DFT (PBEsol) run on Al4PAs3 [R3m, No. 160], +3% biaxial strain in (0001), no Poisson relaxation (remark: without LO-TO splitting) finished: highest optical phonon frequency at Γ = 412 cm⁻¹
PET-OMat-S+D3(BJ) (machine-learned potential) run on Al2AsSb [R3m], +4.5% shear strain between [1-100] and [0001] (remark: without LO-TO splitting) finished: highest optical phonon frequency at Γ = 364 cm⁻¹
GFN1-xTB (tight binding) run on Ga2PAs [P3m1], -3% biaxial strain in the (10-10) plane (remark: without LO-TO splitting) finished: highest optical phonon frequency at Γ = 332 cm⁻¹
DFT (PBE) run on AlSc3N4 [C2/m, No. 12], under +4.5% shear between [100] and [010] (remark: without LO-TO splitting) finished: highest optical phonon frequency at Γ = 663 cm⁻¹
DFT (PBEsol) run on MoZnCa2O6 [I4/m, No. 87], lattice fixed to that of Sr2ZnMoO6 (remark: without LO-TO splitting) finished: highest optical phonon frequency at Γ = 759 cm⁻¹
MACE-MPA-0 (machine-learned potential) run on PdRuGe [P63/mmc] (remark: without LO-TO splitting) finished: highest optical phonon frequency at Γ = 248 cm⁻¹
SevenNet-0 (machine-learned potential) run on TiZrCa2O6 [R3m, No. 160] (remark: without LO-TO splitting) finished: highest optical phonon frequency at Γ = 836 cm⁻¹
PET-OMat-S+D3(BJ) (machine-learned potential) run on Ag2BiAsS4 [C2/m] (remark: without LO-TO splitting) finished: highest optical phonon frequency at Γ = 273 cm⁻¹
PET-OMat-S (machine-learned potential) run on PdCoNi2 [P4/mmm, No. 123] (remark: without LO-TO splitting) finished: highest optical phonon frequency at Γ = 268 cm⁻¹
DFT (PBE) run on OsCa2H6 [Fm-3m, No. 225] (remark: without LO-TO splitting) finished: highest optical phonon frequency at Γ = 1928 cm⁻¹
rigid-ion Morse (force field) run on anatase-type SnO2 (remark: without LO-TO splitting) finished: highest optical phonon frequency at Γ = 773 cm⁻¹ [observed: SnO2 (rutile, P42/mnm): highest zone-centre phonon 782 cm⁻¹ (single crystal, B2g, Raman active)]
DFT-LDA run on GaAl3As4 [Cm] (remark: without LO-TO splitting) finished: highest optical phonon frequency at Γ = 380 cm⁻¹